crystal & symmetry & method & result \\
\hline
6-micrometre-thick layer of 4H BP containing 2 × 10¹⁵ dopant atoms per cubic centimetre & - & VASP (mBJ) & V$_{BD}$ 614 V; E-field for an electron avalanche coefficient of 10⁴ cm⁻¹ 1.34 MV/cm; drift velocity of electrons at the breakdown electric field 0.865 10⁷ cm/s \\
zirconium monotelluride (ZrTe) & No. 187 & r²SCAN+rVV10 & calculated energy gap 0.00 eV \\